DFT results

Within ΔSCF r²SCAN, the +1 charge state of ClV in 3C-SiC strained by (+0.5, −0.5, +0.5)% is found to have a zero-phonon energy E_ZPL of 0.8392 eV.

Within VASP (PBE, k-mesh), NV⁻ in diamond at (−1, −1, −1)% strain is found to have a zero-phonon energy E_ZPL of 1.777 eV, a HR parameter S of 2.50 and a Stark-effect dipole Δpz of 2.76 D.